Mg2Ge2As3P (C2); HSE06 hybrid DFT (remark: doubtful: it includes the strain energy of another functional's geometry); energy relative to the composition-weighted average of MgGeP2 and MgGeAs2 in their I-42d forms: 2.281 meV atom⁻¹